Simulation summary

trigonal BaCu₂GeS₄ (P3₁21) by r2SCAN → aa component of the lattice thermal conductivity tensor at 300 K (BTE with r2SCAN force constants) 1.84 W/mK, BTE-calculated b-direction phonon thermal conductivity κph at 300 K in r2SCAN 1.84 W/mK, phonon thermal conductivity along the c axis at 300 K from r2SCAN Boltzmann transport calculations 1.71 W/mK, phonon mean free path at 50% cumulative lattice thermal conductivity at 300 K (BTE, r2SCAN) 58.0 nm, average LTC at 300 K excluding isotope scattering, from r2SCAN Boltzmann transport calculations 1.80 W/mK, four-phonon scattering fraction for heat-carrying modes at 300 K from the Boltzmann transport equation with r2SCAN 8.0 %
tetragonal AgCd₂GaO₄ (I-42m) by Boltzmann equation in r2SCAN → off-diagonal fraction κOD/κL at 300 K (BTE, r2SCAN) 18.00 %, average frequency-normalised phonon linewidth at 300 K (Boltzmann transport, r2SCAN) 6.70 %
Ca4MgZn(AsO4)4·4H2O (P-1) by r2SCAN → net magnetic moment μ 0.00 μB per atom
monoclinic Y₃ScS₆ (P2₁/m) by HSE06 → theoretical min. direct gap 1.81 eV
In3S4 (Fd-3m) by anisotropic Eliashberg theory in r2SCAN → anisotropic Eliashberg Tc with the r2SCAN functional (incl. SOC correction, if any) 13.0 K
monoclinic Mg₃NiSi₃ (C2/m), (113) face, no spin by r2SCAN → WF 4.13 eV
orthorhombic Nb₂C (Pbcn), spin-orbit: if heavy by linear response in r2SCAN → dimensionless e-ph coupling constant 0.34
Hf3CuSi3 (C2/m), (001) surface by r2SCAN → WF 4.83 eV
trigonal Mn₂Fe₇ (P-3m1) by r2SCAN → formation energy 0.10 eV per atom
orthorhombic Ba₂ZnAs₂ (Ibam), bands: hse06, direction: fastest, kelvin: 300, field: 100, length: 50, screening: 0.022 by ensemble Monte Carlo (on r2SCAN's valleys corrected by HSE06, with an input set by hand) (remark: with an input chosen by hand) → electron vd,max 0.40 10⁷ cm/s, electric field to reach 90% of the maximum electron drift velocity 43 kV/cm, drop in electron drift velocity from its peak to its value at twice the peak field 16 %, electron drift velocity at 100 kV/cm 0.37 10⁷ cm/s, electron ⟨E⟩ at 100 kV/cm 0.324 eV, average electron velocity over the first 50 nm at 100 kV/cm 0.58 10⁷ cm/s
Sr4Bi2O (I4mm) by HSE06 → theoretical band gap 1.44 eV
layered perovskite Sr₂IrO₄ by r2SCAN → formation energy -2.19 eV per atom